Computed values

We ran r2SCAN+U+rVV10 on tetragonal Cl3 O1 W1 in P4₂/mnm and found that its distance to the next valence band of its spin is 0.03 eV.
We ran DFT-r2SCAN on monoclinic C2 N1 O3 Zr6 in C2/m and found that its bulk modulus is 214 GPa.
When trigonal In1 Mg1 Pd1 Sn1 in P3m1 is calculated with DFT-r2SCAN, the calculated band gap with spin-orbit coupling is 0.00 eV.
Experiment gives Ti0.6Nb0.4 (alloy, Im-3m) a Young's modulus of 80 GPa. Experiment gives Ti0.6Nb0.4 (alloy, β (bcc), Im-3m) a bulk modulus of 126.6 GPa (single crystal, from single-crystal elastic constants). When tetragonal Nb2 Ti3 in I4/mmm is calculated with DFT-r2SCAN, the shear modulus is 19.3 GPa, the Young's modulus is 54.7 GPa, the Poisson ratio is 0.42, the density is 6.16 g/cm³, the hydrostatic bulk modulus is 115 GPa and the universal anisotropy index is 0.57.
When tetragonal Mg4 Sn2 Sr1 in P4₂/mnm is calculated with DFT-r2SCAN, the electrons per atom (filled shells, Sn 5s) is 1.7, the band centre from the Fermi level (filled shells, Sn 5s) is -7.58 eV, the electrons per atom (filled shells, Sn 5p) is 4.4 and the band centre from the Fermi level (filled shells, Sn 5p) is -2.31 eV.
When orthorhombic Ba1 Bi1 Na3 Sb2 Yb2 in Amm2 is calculated with r2SCAN+rVV10, the field gradient Vzz (Ba) is 8.60 ×10²¹ V/m², the field gradient's asymmetry (Ba) is 0.46, the quadrupole coupling size (Ba) is 49.1 MHz, the highest NQR line (Ba) is 25.4 MHz, the field gradient Vzz (Bi) is -22.1 ×10²¹ V/m² and the field gradient's asymmetry (Bi) is 0.23.
We ran DFT-r2SCAN on tetragonal Au1 Nb1 Zr2 in P4/mmm and found that its electrons per atom (filled shells, Zr 4d) is 3.1, its band centre from the Fermi level (filled shells, Zr 4d) is -1.68 eV, its electrons per atom (filled shells, Nb 4d) is 4.4, its band centre from the Fermi level (filled shells, Nb 4d) is -1.29 eV, its electrons per atom (filled shells, Au 5d) is 9.5 and its band centre from the Fermi level (filled shells, Au 5d) is -5.33 eV.
When rhombohedral La8 S1 Sn3 Te4 in R-3m is calculated with r2SCAN+rVV10, the mean Bader charge (La) is 1.54 e, the mean Bader charge (Sn) is -1.79 e, the mean Bader charge (Te) is -1.36 e and the mean Bader charge (S) is -1.49 e.
We ran DFT-r2SCAN on monoclinic Ca2 N4 Sn1 Zr1 in P2/m and found that its volume is 13.2 Å³ per atom.
When tetragonal Mn2 O6 Pa1 in I4/mmm is calculated with r2SCAN+U, the states at the Fermi level per eV per atom of its element (Mn 3d) is 0.20, the states at the Fermi level per eV per atom of its element (Pa 6d) is 0.006, the states at the Fermi level per eV per atom of its element (Pa 5f) is 0.009 and the states at the Fermi level per eV per atom of its element (O 2p) is 0.14.
When monoclinic As1 Cs2 Na1 S4 in C2/m is calculated with r2SCAN+rVV10, the quadrupole coupling size (As) is 18.8 MHz and the highest NQR line (As) is 9.53 MHz.
We ran r2SCAN+rVV10 on rhombohedral Ac3 Cs4 La1 S8 in R-3m and found that its shear modulus is 21.1 GPa, its Young's modulus is 53.7 GPa, its Poisson ratio is 0.27, its density is 4.91 g/cm³, its hydrostatic bulk modulus is 39.2 GPa and its universal anisotropy index is 0.64.
We ran DFT-r2SCAN on tetragonal Ni5 Ti1 Zn4 in P4/mmm and found that its calculated band gap is 0.00 eV.
When orthorhombic Ag1 Pd1 Zr4 in Cmmm is calculated with DFT-r2SCAN, the unscreened plasma energy of free electrons is 3.70 eV, the least unscreened plasma energy over polarisations is 3.48 eV, the lowest plasmon is 13.93 eV, the plasmonic quality −ε1/ε2 at 633 nm is 0.18, the sunlight absorbed by an opaque piece is 39 % and the daylight through a 10 nm film is 17 %.
When hexagonal Co1 K6 Se4 in P6₃mc is calculated with r2SCAN+rVV10, the calculated band gap is 1.62 eV.
We ran DFT-r2SCAN on hexagonal O8 Pt3 Te1 in P6₃mc and found that its electron mass (in the ab plane) is 2.1 m_e and its electron mass (along c) is 0.77 m_e.